Calculated properties

[AM05] rhombohedral LiVPb2O6 (space group R3) (remark: doubtful: it includes the strain energy of another functional's geometry): formation energy = -1.71 eV per atom
[DFT-r2SCAN] cubic Cu4Al (space group P2_13), under biaxial strain of -2% in the (110) plane: density = 7.811 g/cm³, mean distance to the nearest neighbour = 2.420 Å, shortest distance from Al to its first shell of neighbours = 2.329 Å, longest distance from Al to its first shell of neighbours = 2.712 Å, strain normal to the (110) plane = 1.965 %
[MACE-MPA-0 (machine-learned potential)] trigonal IrCoCu2Al6 (space group P-3m1), P-3m1 site ordering, fraction of unlike pairs = 33%: volume = 14.8 Å³ per atom
[DFT-PBEsol] trigonal V3Mo2Cr4 (space group P-3m1), under 20 GPa pressure: density of states within about 0.2 eV of the Fermi level = 0.540 states/eV per atom
[HSE12s] rhombohedral Nb2GaC (space group R-3m), fixed V2GaC cell: density of states within about 0.2 eV of the Fermi level = 0.304 states/eV per atom, mean Fermi velocity = 6.935 10⁵ m/s
[PBEsol+DMFT] trigonal Ag2V2TiSe6 (space group P-31m): calculated band gap = 0.00 eV
[DFT-r2SCAN] cubic LiPt3 (space group Pm-3m) (remark: doubtful): mean Fermi velocity = 5.245 10⁵ m/s
[mBEEF] orthorhombic In4Sb3Se (space group Pmm2), fixed Sc4Sb3Se cell: calculated band gap = 0.00 eV
[DFT (LDA)] rhombohedral GeNS3 (space group R-3), fixed SnNS3 cell (remark: doubtful): density of states within about 0.2 eV of the Fermi level = 0.241 states/eV per atom
[rMS-RPBEl] orthorhombic MnPbSb2O8 (space group Cmmm): density of states within about 0.4 eV of the Fermi level = 0.141 states/eV per atom, spin polarisation near the Fermi level = 9.45 %, largest spin moment on one atom = 3.581 μB
[MACE-MPA-0 (machine-learned potential)] hexagonal Zr4ZnC2Bi (space group P-6m2), under biaxial strain of +2% in the (10-10) plane: energy relative to the unstrained cell = 8.146 meV/atom, mean in-plane stress, positive in tension = 3.561 GPa
[DFT-r2SCAN] orthorhombic Co2Pd3Fe (space group Pmm2), under uniaxial strain of -1% in the [001] direction: net magnetic moment = 1.34 μB per atom